DFT results

Compound, Symmetry, Theory, Remark, Energy of mixing from K2TaNbO6 and Na2TaNbO6 in the Fm-3m structure [meV/atom]
KNaTaNbO6, F-43m, LAK, doubtful: it includes the strain energy of another functional's geometry, 2.301